crystal & symmetry & system & functional & result & lab value \\
\hline
zinc-blende aluminum monophosphide & - & -0.75% uniaxial strain along [001] & DFT (LDA) & density 2.393 g/cm³; mean distance to the nearest neighbour 2.355 Å; shortest distance from Al to its first shell of neighbours 2.355 Å; longest distance from Al to its first shell of neighbours 2.355 Å; mean transverse strain 0.259 % & unstrained AlP (cubic, F-43m): density = 2.4 g/cm³ (300 K) \\
MnFe2Pd4Co5 & Pmm2 & - & DFT-PBEsol & density 10.03 g/cm³; mean distance to the nearest neighbour 2.512 Å; lattice constant a 3.699 Å; lattice constant b 3.707 Å; lattice constant c 10.71 Å; mean distance from the Co site to its 12 nearest neighbours 2.554 Å & - \\
ordered Sn0.5Ge0.5Se & Pmn21 & - & rev-vdW-DF2 & density 5.721 g/cm³; mean distance to the nearest neighbour 2.688 Å; lattice constant a 4.031 Å; lattice constant b 11.28 Å; lattice constant c 4.458 Å; mean distance from the Se site to its 3 nearest neighbours 2.710 Å & - \\
carbon (C) & R-3 & - & DFT-PBEsol & density 3.610 g/cm³; mean distance to the nearest neighbour 1.494 Å; lattice constant a 6.313 Å; lattice constant c 3.842 Å; mean distance from the C site to its 4 nearest neighbours 1.578 Å & C (hexagonal diamond (lonsdaleite, 2H), P63/mmc): density = 3.52 g/cm³ (theoretical density from lattice constants) \\